## Si occupying one C site near the interface between (0001)-oriented 4H-SiC and its Al2O3 overlayer, 0.5 Å into the 4H-SiC from interface 2, the C face, (000-1), of 4H-SiC against Al2O3, at a site bonded to 1 O + 3 Si, Fermi level at the VBM of 4H-SiC, against Si and graphite
r2SCAN results
remark: one site in one model; involves a charge that breaks a bond of the interface's own; not converged with the cell's size; not checked against measurements
formation energy for a defect charge of -1: 2.14 eV

## zinc-blende GaAs (space group F-43m), F on As's site, charge +2, C2v symmetry, atom: the defect's F, with 2 Ga as neighbours
PBEsol at r²SCAN's lattice results
highest single-atom vibrational wavenumber in a 64-site cell with one k-point and all other atoms frozen: 225 cm^-1

## F diffusion along the (11-21)[1-100] symmetric tilt grain boundary in hcp Ru
RPBE results
remark: the same calculation in r2SCAN missed its lab check
activation energy Q for diffusion parallel to [1-100], incl. any defect formation: 2.15 eV
activation energy Q for diffusion parallel to [11-2-6], incl. any defect formation: 2.15 eV
change in diffusion activation energy from bulk to boundary (direction of lowest activation energy): 0.21 eV
effective boundary activation energy with segregation, Qgb + E_seg, minus the bulk activation energy (lowest-Q direction): -0.85 eV

## O-site vacancy in 1:5 In:Ga amorphous oxide (cation atomic ratio), per-site values, averaged
HSE06 results
remark: a learned potential made the glass; not checked against measurements; the RPA puts such levels lower in energy
charge-state transition level (0/2+) under the CBM: 0.11 eV

## bare W(110) surface, C atom (in C8H21N2Si; bonded to H, N and C, and to 2 W of the surface) of reacted SiH2(NEt2)2 (split into C8H21N2Si (on W) and H (on W)), adsorption density 0.67 nm⁻²
PBEsol ΔSCF on r²SCAN+rVV10 geometries results
remark: not checked against measurements; other products may be lower
core-level C 1s binding-energy shift (relative to C bonded to 2 H, N and C in gaseous SiH2(NEt2)2, after adding the adsorbate-free surface's work function): -0.67 eV

## dissociation of adsorbed SiBrCH3 into adsorbed SiCH3 and adsorbed Br on the Si-terminated (021) surface of ZrSi2 (c < a < b setting)
harmonic transition-state theory on rev-vdW-DF2 results
remark: this method missed its lab check on barriers
log₁₀ of the forward rate constant kf (s⁻¹) at 200 °C: 10.6
log₁₀ of the forward rate constant kf (s⁻¹) at 300 °C: 11.0
log₁₀ of the forward rate constant kf (s⁻¹) at 400 °C: 11.2
log₁₀(k_−1/s⁻¹), reverse step, per site with θ = 1 for each reacting adsorbate, T = 300 °C: 3.6

## ferroelectric orthorhombic HfO2, O_i defect, M_tot = 0 μ_B at q = +2, M_tot = 1 μ_B at q = +1, metastable state at q = +2
r2SCAN results
remark: one charge is never the lowest (negative U); one charge would lose its carrier to a band; from an extrapolated curve; such values missed their lab check
lattice relaxation energy in charge state +2, starting from the relaxed structure of charge state +1: 1.00 eV

## ordered Hf0.5Zr0.5O2 (space group Pc, no. 7), C_O-Sc_Hf pair, polar orthorhombic phase, Hf and Zr in alternate (001) planes, charge +2, spin 1/2, on the O site with 1 Hf and 2 Zr at a mean 2.11 Å, about C1 symmetry, nucleus: Zr with 6 O at 2.02 to 2.35 Å and 1 C at 2.22 Å, 2.22 Å from the atom with the most spin
HSE06 results
remark: the isotropic part is numerically unsure by about 3 MHz; the isotropic part lacks core polarization
smallest-magnitude principal value of the ⁹¹Zr hyperfine tensor: 7.98 MHz
intermediate-magnitude principal value of the ⁹¹Zr hyperfine tensor: 13.1 MHz
largest-magnitude principal value of the ⁹¹Zr hyperfine tensor: -22.6 MHz